half-Heusler CoZrAs, -1.2% (001) biaxial strain by r²SCAN-L -> atomic volume 16.2 Å3/atom
Ta-V-Ir compound TaVIr2 (No. 119), cell parameters taken from TaCoIr2 by PBEsol+SOC -> density of electronic states g(E) within roughly 0.2 eV on either side of the Fermi level 0.871 states/eV per atom
wurtzite aluminum monophosphide (No. 186), +1.6% (0001) biaxial strain by r2SCAN -> atomic volume 21.0 Å3/atom
15R-ZnS (R3m), +1.6% biaxial strain in the (0001) plane, other dimensions held by Stillinger-Weber (force field) -> strain-induced change in total energy 4.914 meV atom⁻¹, average in-plane stress (tensile positive) 2.394 GPa
HfSeTe (No. 156), P = 3 GPa by LDA (VWN) -> density of electronic states g(E) within roughly 0.2 eV on either side of the Fermi level 0.244 states/eV per atom, average vF 4.049 10⁵ m/s
LaYIn2O6 (Pmn21) by r2SCAN -> atomic volume 13.5 Å3/atom
CuAsS (No. 164), -0.8% (10-10) biaxial strain by PBEsol -> calculated band gap 0.00 eV
francium potassium iodide (FrK3I4) (No. 65) by HSE06 -> atomic volume 50.1 Å3/atom